DFT results

Within r2SCAN, a Zn atom (bonded to 4 O; 2.78 Å from the defect) (the higher in shift of 2 such) at interstitial H (charge +1; as a hydroxyl; nearest metals Zn at 2.5 Å, In at 2.5 Å, Zn at 2.8 Å, In at 2.8 Å and Zn at 2.8 Å) in amorphous multicomponent oxide with In, Ga and Zn cations in a mole ratio of 1:3:6 (remark: not checked against measurements; a learned potential made the glass; without the cell's charged background, about 0.2 eV higher per unit of positive charge; with the core hole its sign may differ) is found to have an initial-state Zn 1s core-level shift (CLS) from the mean Zn binding energy in the defect-free film of 0.63 eV and a change in the atom's initial-state Zn 1s binding energy on introducing the defect of 0.23 eV.
the gas-phase electron-impact dissociative ionization ZnCl2(PH3) + e⁻ → Cl⁺ + ZnCl(PH3) + 2e⁻ was studied in ωB97M-V//ωB97X-D3(BJ) (remark: not checked against measurements), where its thermochemical threshold at 0 K equals 17.54 eV.
Within HSE06, an O vacancy with added 2 F near the interface of amorphous HfO2 on amorphous InGaZnO4 (0.0 Å into the amorphous HfO2 from interface 1) (remark: one site in one model) is found to have an integrated spin density in charge state +1 of 1 μB and a highest Hirshfeld atomic spin density, on O, q = +1 of 0.48 μB.
the reaction Ru(acac)3(g) + SiCl4(g) + 25/2 H2(g) → RuSi(s) + 15/2 C2H4(g) + 4 HCl(g) + 6 H2O(g) (acac: acetylacetonate) was studied in r2SCAN+rVV10//rev-vdW-DF2 (remark: this method missed its lab check, putting depositions too far uphill), where its electronic energy of reaction equals 2.52 eV, its free energy change of the reaction at 200 °C, 1 bar of each gas equals -0.01 eV, its free energy change of the reaction at 300 °C, 1 bar of each gas equals -0.80 eV and its free energy change of the reaction at 400 °C, 1 bar of each gas equals -1.53 eV.
Within RPA@PBEsol//r2SCAN+rVV10, HfCl4 adsorbate on OCH3-modified α-cristobalite SiO2(101) (OCH3: 4.9 nm⁻²) (molecular adsorbate, areal density 0.61 nm⁻²) (remark: not checked against measurements; distant slab atoms move, so it may depend on the cell's size) is found to have an adsorption energy (negative if bound) of -0.81 eV.
Within r2SCAN+rVV10 on rescaled rev-vdW-DF2 geometries, the CoSi2(110) slab with one Sn atom substituted at the Si site 1.9 Å below its Co/Si-terminated surface (remark: the same calculation in rev-vdW-DF2 missed its lab check on pure metals) is found to have an E_f(Sn_Si) with μ_Sn from solid α-Sn and μ_Si from solid Si of 1.71 eV and an impurity segregation energy, E(this site) − E(same site type 3.8 Å deep) of -0.06 eV.
the fifth transition state in the aqueous cleavage of the Si-O bond of SiF3-OSi(OH)3 (a cluster model of SiO2) by HO2⁻ (keeping its O-O bond) (3 further explicit waters, etchant at 1 mol/L, associative path; at this point: H transfer) was studied in ωB97M-V/SMD//B3LYP-D4 (remark: the vibrations don't confirm a saddle), where its Si–O(leaving group) Wiberg bond index equals 0.46, its IAO atomic charge at the Si centre equals 1.92 e and its IAO charge on the leaving O equals -0.96 e.
Within r2SCAN, the H_i–C_O center in alpha-Al2O3 (charge -1, C1 symmetry, local vibrational mode: the 3rd highest of 4, an asymmetric Al-C-Al stretch) is found to have a kinetic energy distribution (KED) fraction for the C atom in the defect of 0.71, a kinetic energy distribution (KED) fraction for the H atom in the defect of 0.13, a modal KE fraction (Al neighbour, 1.88 Å from defect C) of 0.06, a modal KE fraction (Al neighbour, 1.89 Å from defect H) of 0.03 and a vibration angle of the defect's C atom with respect to the c-axis of 50 °.
Within r2SCAN, Mn on Zr's site in monoclinic ZrO2 [P21/c] (in its lowest form at each charge) (remark: not checked against measurements) is found to have a relaxation volume of the defect with charge -2, electron chemical potential at the VBM of 4.2 Å3 and a relaxation volume in charge state -2 with the Fermi level at the conduction band minimum of 4.0 Å3.
Within PBEsol + Kubo-Greenwood, a random distribution of hafnium vacancies in HfN [Fm-3m, No. 225] (concentration 24% on the hafnium sublattice, 12.0 per 100 sites overall, frozen ions, orientationally averaged) (remark: not checked against measurements; over 15% unsure, as the sampled cells differ; the cells have too few levels near the Fermi level for a sure extrapolation; the true value may be far higher, owing to localization; it may even be an insulator) is found to have an electrical resistivity in the T → 0 limit of 1710 uOhm cm and a residual resistivity per unit defect concentration of 140 μΩ cm per % of sites.
Within ωB97X-D3(BJ), gaseous SiF3(Me-amd) (name: (N,N'-dimethylacetamidinato)trifluorosilane) is found to have a smallest angle between Si–F and Si–N bonds at the same Si atom of 91 °, a maximum F–Si–N valence angle of 163 ° and a bond angle ∠(N–Si–N) of 68 °.
Within r2SCAN+rVV10, a free-standing (001) film of 6 cation layers cut from tetragonal (P42/nmc) HfO2 (indexed on a 3.6 × 3.6 × 5.2 Å cell, at +1.5% biaxial strain, bare) (remark: this method missed its lab check; it may have no barrier to the lower form; only metastable) is found to have a bulk-referenced out-of-plane strain between cation planes 1 and 2 (labeled from the surface, two-face average) of 6.6 %, a bulk-referenced out-of-plane strain between cation planes 2 and 3 (labeled from the surface, two-face average) of 0.0 % and a bulk-referenced out-of-plane strain between cation planes 3 and 4 (labeled from the surface, two-face average) of 1.4 %.
the gas-phase reaction Ru(EtCp)(dmpd) + Si(OH)(NH2)3 → Ru(OSi(NH2)3)(dmpd) + EtCpH (second reactant: a molecular model of a silanol on nitride; surface modeled: silicon nitride; EtCpH: 1-ethylcyclopentadiene, dmpd: 2,4-dimethylpentadienyl) was studied in transition-state theory with Eckart tunneling on ωB97M-V//ωB97X-D3(BJ) (remark: not checked against measurements; another of the model's groups binds in the highest saddle, which may lie too low; part of the path wasn't followed, so the barrier may be higher), where its decadic logarithm of the fraction of reactive collisions in the infinite-pressure limit at 100 °C equals -25.9, its decadic logarithm of the fraction of reactive collisions in the infinite-pressure limit at 200 °C equals -22.1, its decadic logarithm of the fraction of reactive collisions in the infinite-pressure limit at 300 °C equals -19.6 and its decadic logarithm of the fraction of reactive collisions in the infinite-pressure limit at 400 °C equals -17.8.
a periodically repeated stack of (001)-oriented TiO2 and ZrO2 layers on a common anatase lattice (alternating blocks of 3 and 1 cation layers, unstressed cell, SG P21) was studied in LDA (remark: not checked against measurements), where its calculated E_gap equals 2.08 eV.
the O-site N dopant in amorphous InGaZnO (In/Ga/Zn = 2/3/1) (at an O position whose bonds measured 1.84 and 1.87 Å to Ga and 2.07 Å to In before the defect was introduced) was studied in HSE06 (relaxed in HSE06) (remark: a learned potential made the glass; not checked against measurements, and a related check on crystals missed; one site in one model; the glass itself moved as HSE06 relaxed it), where its (0/1+) level's depth below the conduction band minimum equals 1.73 eV, its (1-/0) level's depth below the conduction band minimum equals 1.12 eV, its (1-/1+) level relative to the valence band maximum equals 1.32 eV, its (0/1+) level relative to the valence band maximum equals 1.02 eV and its (1-/0) level relative to the valence band maximum equals 1.63 eV.
interstitial Mg in amorphous MgSiO3 (E_F = (E_VBM + E_CBM)/2) was studied in PBEsol on r2SCAN geometries (remark: not checked against measurements; a learned potential made the glass), where its energetically favored charge state equals 2 e.
The N_i defect in Si (charge 0, spin 1/2, about Cs symmetry, nucleus: Si with 1 N at 1.78 Å and 4 Si at 2.33 to 2.65 Å, 2.65 Å from the atom with the most spin) was studied in r2SCAN on HSE06 geometries, where its N↑ − N↓ in the atom's Voronoi cell equals 0.022 electrons.
Within harmonic transition-state theory on r2SCAN+rVV10//rev-vdW-DF2, the elementary step Ir(CH3)(CO)3* + H* → Ir(CO)3* + CH4* on Al/Ir-terminated IrAl(110) (remark: the same calculation in rev-vdW-DF2 missed its lab check on barriers) is found to have a log₁₀(k_1/s⁻¹), forward step, per site with θ = 1 for each adsorbed reactant, T = 200 °C of 1.0, a log₁₀(k_1/s⁻¹), forward step, per site with θ = 1 for each adsorbed reactant, T = 300 °C of 3.1, a log₁₀(k_1/s⁻¹), forward step, per site with θ = 1 for each adsorbed reactant, T = 400 °C of 4.6 and a 300 °C reverse rate constant per site at unit coverages, log10(k/s⁻¹) of 1.9.
Within LAK ΔSCF on r2SCAN geometries, an O atom (neighbours Ga at 1.87 Å (which has 4 O), Ga at 1.91 Å (4 O), Ga at 1.93 Å (5 O); 2.3 Å from the defect) at an O vacancy (charge +2; the missing O was bonded to 3 Ga; nearest metals Ga at 2.0 Å, Ga at 2.1 Å, Ga at 2.7 Å, Ga at 3.0 Å and Ga at 3.0 Å) in amorphous Ga2O3 (a-Ga2O3) (remark: not checked against measurements; a learned potential made the glass; without the cell's charged background, about 0.2 eV higher per unit of positive charge) is found to have an O 1s XPS binding energy shift vs. the mean over O atoms in the defect-free film of 0.72 eV.
the reaction Cu(hfac)2* → Cu(CF3C(O)CC(CF3)O)(hfac)* + H* on Al-terminated θ-CuAl2(001) (hfac: hexafluoroacetylacetonate) was studied in rev-vdW-DF2 (remark: the surface itself rearranges; it probably has a faster way to split), where its breaking C-H bond distance at the TS equals 1.80 angstrom, its ν_imag of the transition state (magnitude, slab frozen) equals 1317 cm-1, its transition-state net Bader charge of the adsorbate equals -6.15 e and its zero-point energy correction to the forward activation energy equals -0.23 eV.
One H2 molecule in hydrogenated amorphous silicon carbonitride (SiCN:H) with 39% H (modelled as Si36N22C28H54) (at one cell's bottleneck, in a ring of 12 Si, 5 C and 7 N atoms, centred 1.75 Å from the nearest atom of the undisturbed glass, closest contact H to H 1.87 Å, at the transition state) was studied in r2SCAN+rVV10 (remark: the glass is a bond-switching model), where its ω_harm of the guest (highest mode, fixed host) equals 4500 cm-1, its 2nd highest harmonic frequency from the guest-only partial Hessian equals 860 cm-1, its rigid-host harmonic frequency ω of guest mode 3 (in descending order of frequency) equals 400 cm-1, its rigid-host harmonic frequency ω of guest mode 4 (in descending order of frequency) equals 260 cm-1 and its rigid-host harmonic frequency ω of guest mode 5 (in descending order of frequency) equals 170 cm-1.
the oxidation of the Ge–H bond in Ge(OH)3-H by H2O2 in aqueous solution (3 additional explicit waters, etchant concentration 1 mol L⁻¹, via a stepwise oxidation mechanism, not the lowest route located) was studied in PBE0-D3(BJ)/SMD//B3LYP-D4 (remark: this method missed its lab check; ωB97M-V's barriers for Ge and SiGe are far above those from measured etch rates), where its free energy of activation ΔG_act (25 °C, max. rise from reactants or any prior minimum) equals 127.6 kJ mol⁻¹.
Within HSE06 (partly with r2SCAN force constants) + T-matrix and Boltzmann transport, the As_Sn defect in tetragonal rutile SnO2 (charge +1, defect conc. 1E20 cm-3, w/o free-carrier scattering) (remark: the same calculation in r2SCAN missed its lab check on dopants that give free carriers; the defect's scattering is probably a little low) is found to have an average phonon-defect scattering rate at 1.5 THz due to force-constant changes only of 0.22 ns⁻¹, an average phonon-defect scattering rate at 2 THz due to force-constant changes only of 0.80 ns⁻¹, an average phonon-defect scattering rate at 3 THz due to force-constant changes only of 11 ns⁻¹, an average phonon-defect scattering rate at 4 THz due to force-constant changes only of 33 ns⁻¹, an average phonon-defect scattering rate at 6 THz due to force-constant changes only of 49 ns⁻¹ and an average phonon-defect scattering rate at 8 THz due to force-constant changes only of 88 ns⁻¹.
An Al atom (bonded to 5 O at 1.77 to 1.93 Å; 1.4 Å into the amorphous Al2O3 from the interface) in a stack of amorphous Al2O3 on amorphous Si3N4 was studied in HSE06 (remark: one small model of the interface), where its IAO partial charge on Al in the ground state equals 1.31 e.